Simulation summary

Q: What does HSE06 ΔSCF on r2SCAN geometries give for a Zn atom (neighbours O at 1.85, 1.90 and 1.91 Å; nearest metal Zn at 3.03 Å) in amorphous In-Zn oxide (In:Zn = 1:2) (defect-free, quenched sample 7) (remark: not checked against measurements; a learned potential made the glass)?
A: The core-level Zn 2p binding-energy shift (relative to its element's mean in the defect-free film) is 0.40 eV.

Q: What does LAK ΔSCF on r2SCAN geometries give for a Zn atom (neighbours O at 1.94, 1.97, 1.97 and 1.99 Å; nearest metal Zn at 2.76 Å; 2.33 Å from the defect) at interstitial H (charge +1; as a hydroxyl; nearest metals Zn at 2.3 Å, Zn at 2.3 Å, Zn at 2.6 Å, Zn at 2.6 Å and Zn at 2.7 Å) in amorphous In-Zn mixed oxide with a molar In-to-Zn ratio of 1:5 (remark: not checked against measurements; a learned potential made the glass; without the cell's charged background, about 0.2 eV higher per unit of positive charge)?
A: The core-level Zn 2p binding-energy shift (relative to its element's mean in the defect-free film) is -0.25 eV.

Q: What does HSE06 ΔSCF give for a Zn atom (bonded to 4 O at 1.92 to 2.07 Å; 3.6 Å from the defect's centre; 1.2 Å into the amorphous HfO2 from the interface) at an O vacancy (charge +2; 2.4 Å into the amorphous InGaZnO4 from the interface) in a stack of all-amorphous HfO2-on-InGaZnO4 stack (remark: atoms' shifts narrowly missed their lab check; one small model of the interface; includes a wider rearrangement of the stack; atoms move off their sites; the band offset between the layers probably has the wrong sign)?
A: The core-level Zn 2p binding-energy shift (relative to the mean line inside the amorphous InGaZnO4 without the defect) is -0.01 eV.

Task: estimate the r2SCAN ΔSCF result for a Zn atom (neighbours O at 1.97, 2.05, 2.17 and 2.49 Å; H at 1.63 Å; nearest metal Ga at 2.90 Å; 1.63 Å from the defect) at an O vacancy with one H 2.5 Å away (charge -1; as H on metal; the missing O was bonded to 1 Ga and 2 Zn; the metals nearest to the vacant site are Ga at 1.6 Å, Zn at 1.7 Å, Zn at 2.2 Å, Ga at 2.9 Å and Ga at 3.3 Å) in amorphous Ga-Zn mixed oxide with a molar Ga-to-Zn ratio of 1:1 (remark: not checked against measurements; a learned potential made the glass; metals trap two of the electrons; without the cell's charged background, about 0.2 eV higher per unit of positive charge).
Answer: core-level Zn 2p binding-energy shift (relative to its element's mean in the defect-free film) -0.16 eV

Q: What does LAK ΔSCF on r2SCAN geometries give for a Zn atom (neighbours O at 1.91, 1.97 and 2.01 Å; H at 1.71 Å; nearest metal Zn at 2.71 Å; 1.71 Å from the defect) at an O vacancy holding one H (charge +1; as H on metal; the missing O was bonded to 1 In, 1 Ga and 2 Zn; nearest metals Zn at 1.9 Å, Zn at 1.9 Å, In at 2.2 Å, Ga at 2.5 Å and Ga at 3.6 Å) in amorphous In-Ga-Zn oxide (In:Ga:Zn = 1:4:1) (remark: not checked against measurements; a learned potential made the glass; without the cell's charged background, about 0.2 eV higher per unit of positive charge)?
A: The core-level Zn 2p binding-energy shift (relative to its element's mean in the defect-free film) is 0.54 eV.

Q: What does HSE06 ΔSCF on r2SCAN geometries give for a Zn atom (neighbours O at 1.88, 1.89 and 1.90 Å; nearest metal Zn at 2.74 Å; 2.22 Å from the defect) at an O vacancy (charge +2; the missing O was bonded to 1 In and 3 Zn; nearest metals Zn at 2.2 Å, Zn at 2.2 Å, In at 2.6 Å, Zn at 2.6 Å and Zn at 3.5 Å) in amorphous In-Zn mixed oxide with a molar In-to-Zn ratio of 1:3 (remark: not checked against measurements; a learned potential made the glass; without the cell's charged background, about 0.2 eV higher per unit of positive charge)?
A: The core-level Zn 2p binding-energy shift (relative to its element's mean in the defect-free film) is 0.87 eV.

Task: estimate the HSE06 ΔSCF on r2SCAN geometries result for a Zn atom (neighbours O at 1.96, 2.00 and 2.03 Å; H at 1.57 Å; nearest metal Zn at 2.72 Å; 1.57 Å from the defect) at an O vacancy with one H 2.3 Å away (charge +1; as H on metal; the missing O was bonded to 1 In, 1 Ga and 2 Zn; the metals nearest to the vacant site are Ga at 2.0 Å, Zn at 2.2 Å, Zn at 2.4 Å, In at 3.0 Å and Ga at 3.1 Å) in a-InGaZnO4 (remark: not checked against measurements; a learned potential made the glass; without the cell's charged background, about 0.2 eV higher per unit of positive charge).
Answer: core-level Zn 2p binding-energy shift (relative to its element's mean in the defect-free film) 0.09 eV

Q: What does LAK ΔSCF on r2SCAN geometries give for a Zn atom (with a share of the trapped electrons; neighbours O at 1.97, 2.06 and 2.17 Å; nearest metal Zn at 2.51 Å; 3.75 Å from the defect) at interstitial H (charge -1; as a hydroxyl; nearest metals Zn at 2.3 Å, Zn at 2.3 Å, Zn at 2.6 Å, Zn at 2.7 Å and In at 2.8 Å) in amorphous In-Ga-Zn oxide (In:Ga:Zn = 1:3:6) (remark: not checked against measurements; a learned potential made the glass; metals trap two of the electrons, and in HSE06 such forms are almost never as stable as charge +1; without the cell's charged background, about 0.2 eV higher per unit of positive charge)?
A: The core-level Zn 2p binding-energy shift (relative to its element's mean in the defect-free film) is 0.30 eV.

Task: estimate the r2SCAN ΔSCF result for a Zn atom (neighbours O at 1.91, 2.02 and 2.03 Å; H at 1.70 Å; nearest metal Zn at 2.79 Å; 1.7 Å from the defect) at an O vacancy holding two H (charge 0; as two H on metals; the missing O was bonded to 1 Ga and 3 Zn; nearest metals Ga at 1.8 Å, Zn at 2.0 Å, Zn at 2.7 Å, Zn at 2.8 Å and Zn at 3.1 Å) in amorphous Ga-Zn oxide (Ga:Zn = 1:5) (remark: not checked against measurements; a learned potential made the glass).
Answer: core-level Zn 2p binding-energy shift (relative to its element's mean in the defect-free film) 0.11 eV

Task: estimate the LAK ΔSCF on r2SCAN geometries result for a Zn atom (neighbours O at 1.94, 1.97, 2.10, 2.20 and 2.30 Å; nearest metal Zn at 2.48 Å) in a-In–Ga–Zn–O with cation ratio In:Ga:Zn = 2:1:3 (melt-quench model no. 4, without defects) (remark: not checked against measurements; a learned potential made the glass).
Answer: core-level Zn 2p binding-energy shift (relative to its element's mean in the defect-free film) -0.29 eV

Task: estimate the LAK ΔSCF on r2SCAN geometries result for a Zn atom (neighbours O at 1.87, 1.91, 1.94 and 2.14 Å; nearest metal Ga at 2.76 Å) in amorphous Ga-Zn oxide (Ga:Zn = 2:1) (defect-free, quenched sample 4) (remark: not checked against measurements; a learned potential made the glass).
Answer: core-level Zn 2p binding-energy shift (relative to its element's mean in the defect-free film) 0.25 eV

Q: What does r2SCAN ΔSCF give for a Zn atom (neighbours O at 2.05, 2.10, 2.10 and 2.23 Å; H at 1.70 Å; nearest metal Zn at 2.80 Å; 1.7 Å from the defect) at an O vacancy holding one H (charge -1; as H on metal; the missing O was bonded to 2 In and 1 Zn; nearest metals In at 1.4 Å, In at 2.0 Å, Zn at 3.1 Å, Zn at 3.2 Å and In at 3.7 Å) in amorphous In-Zn oxide (In:Zn = 2:1) (remark: not checked against measurements; a learned potential made the glass; metals trap two of the electrons, and in HSE06 such forms are almost never as stable as charge +1; includes a lasting rearrangement of the glass; without the cell's charged background, about 0.2 eV higher per unit of positive charge)?
A: The core-level Zn 2p binding-energy shift (relative to its element's mean in the defect-free film) is 0.24 eV.